Simulation summary

Q: What does r2SCAN shifted to the HSE06 gap with spin–orbit coupling give for NaBiSnS3 in P2_1/m?
A: The calculated absorption onset relative to the band gap is 0.14 eV, the direct absorption edge (α = 10 μm⁻¹) is 2.01 eV, the direct contribution to the absorption coefficient at 589 nm is 12 per μm and the ideal PCE at 0.5 μm absorber thickness (direct transitions only) is 26.8 %.

Q: What does r2SCAN shifted to the HSE06 gap give for CaPtO3 in Pnma?
A: The calculated absorption onset relative to the band gap is 0.17 eV, the direct absorption edge (α = 10 μm⁻¹) is 2.79 eV, the direct contribution to the absorption coefficient at 589 nm is 0.00 per μm and the ideal PCE at 0.5 μm absorber thickness (direct transitions only) is 14.2 %.

Q: What does r2SCAN shifted to the HSE06 gap give for Fr3Pt2O4 in Cmcm?
A: The calculated absorption onset relative to the band gap is 0.03 eV, the direct absorption edge (α = 10 μm⁻¹) is 1.05 eV, the direct contribution to the absorption coefficient at 589 nm is 1.0 per μm and the ideal PCE at 0.5 μm absorber thickness (direct transitions only) is 27.5 %.

Task: estimate the r2SCAN shifted to the HSE06 gap with spin–orbit coupling result for Fr2US4 in I4/mmm.
Answer: calculated absorption onset relative to the band gap 0.00 eV, direct absorption edge (α = 10 μm⁻¹) 1.34 eV, direct contribution to the absorption coefficient at 589 nm 15 per μm and ideal PCE at 0.5 μm absorber thickness (direct transitions only) 31.3 %

Task: estimate the r2SCAN+rVV10 shifted to the HSE06 gap result for LaY2In3Te6 in C2/m.
Answer: calculated absorption onset relative to the band gap 1.49 eV, direct absorption edge (α = 10 μm⁻¹) 2.46 eV, direct contribution to the absorption coefficient at 589 nm 6.0 per μm and ideal PCE at 0.5 μm absorber thickness (direct transitions only) 1.6 %

Q: What does r2SCAN+rVV10 shifted to the HSE06 gap give for AgPH2Se2 in C2/m?
A: The calculated absorption onset relative to the band gap is 0.56 eV, the direct absorption edge (α = 10 μm⁻¹) is 3.24 eV, the direct contribution to the absorption coefficient at 589 nm is 0.00 per μm and the ideal PCE at 0.5 μm absorber thickness (direct transitions only) is 10.1 %.

Q: What does r2SCAN+rVV10 shifted to the HSE06 gap give for Cs5GeAs3 in Pnma?
A: The calculated absorption onset relative to the band gap is 0.19 eV, the direct absorption edge (α = 10 μm⁻¹) is 2.01 eV, the direct contribution to the absorption coefficient at 589 nm is 16 per μm and the ideal PCE at 0.5 μm absorber thickness (direct transitions only) is 26.6 %.

Q: What does r2SCAN shifted to the HSE06 gap give for SrBiCuS3 in P2_1/m?
A: The calculated absorption onset relative to the band gap is 0.46 eV, the direct absorption edge (α = 10 μm⁻¹) is 3.22 eV, the direct contribution to the absorption coefficient at 589 nm is 0.15 per μm and the ideal PCE at 0.5 μm absorber thickness (direct transitions only) is 12.5 %.